DFT results

| Compound | experiment | Theory | Remark | Index of refraction (n) | Δn |
|---|---|---|---|---|---|
| CdCl2-type CoCl$_2$ | refractive index = 1.51 (at 630 nm) | PBE0 | of the electrons alone, at long wavelengths | 1.72 | 0.270 |